Zn2MoSiN4 (P6_3/mmc) was studied in r2SCAN meta-GGA, where its net magnetic moment equals 0.0 μB per atom. TlAgMoS4 (I-4) was studied in r2SCAN+rVV10, where its net magnetic moment equals 0.0 μB per atom. TiMn8Ir5 (Cmmm) was studied in r2SCAN meta-GGA, where its net magnetic moment equals 0.0 μB per atom. Within r2SCAN meta-GGA, Hf2TaC (P-1) is found to have a net magnetic moment of 0.0 μB per atom. NiCoTe3 (P2/m) was studied in r2SCAN+rVV10, where its net magnetic moment equals 0.0 μB per atom. Within r2SCAN+rVV10, Hg4SiO4 (I4_1/a) is found to have a net magnetic moment of 0.0 μB per atom. Within r2SCAN meta-GGA, VMnIn2 (P-1) (remark: the magnetic order is undecided) is found to have a net magnetic moment of 0.1 μB per atom. AuIrO4 (C2/m) was studied in r2SCAN meta-GGA (remark: the magnetic order is undecided), where its net magnetic moment equals 0.1 μB per atom. ZnAl2Se4 (P-42c) was studied in r2SCAN meta-GGA, where its net magnetic moment equals 0.0 μB per atom. Ge3N4 (Pbcn) was studied in r2SCAN meta-GGA, where its net magnetic moment equals 0.0 μB per atom. CaVO3F (P4/nmm) was studied in r2SCAN meta-GGA, where its net magnetic moment equals 0.0 μB per atom. Within r2SCAN+rVV10, LaYSiS5 (P4/nmm) is found to have a net magnetic moment of 0.0 μB per atom.